Computed values

Task: estimate the SCAN result for SnGeSi (space group No. 25).
Answer: electronic density of states near the Fermi level (within about 0.4 eV) 0.081 states/eV per atom

Q: What does DFT-PBE give for Pb6S3SeTe2 (space group No. 12) (-1% biaxial strain in the (100) plane)?
A: The a is 14.67 Å, the b lattice parameter is 4.358 Å, the lattice parameter c is 12.34 Å, the mass density is 7.765 g/cm³, the average distance from each atom to its closest neighbor is 3.034 Å and the smallest first-neighbour distance of selenium is 3.101 Å.

Task: estimate the DFT-PBEsol result for TaNb4N5 (space group Cm) (+1.5% biaxial strain in the (001) plane).
Answer: electronic density of states near the Fermi level (within about 0.2 eV) 0.100 states/eV per atom, E(ε) − E(0) 10.14 meV atom⁻¹ and average in-plane stress (tensile positive) 10.28 GPa

As measured, FeN (F-43m) has a = 4.33 Å (γ″, zincblende).
Q: What does DFT-PBE give for gamma''-FeN (remark: doubtful)?
A: The mass density is 6.114 g/cm³, the average distance from each atom to its closest neighbor is 1.833 Å, the a is 4.234 Å and the average Fe-site bond length (4 nearest neighbors) is 1.833 Å.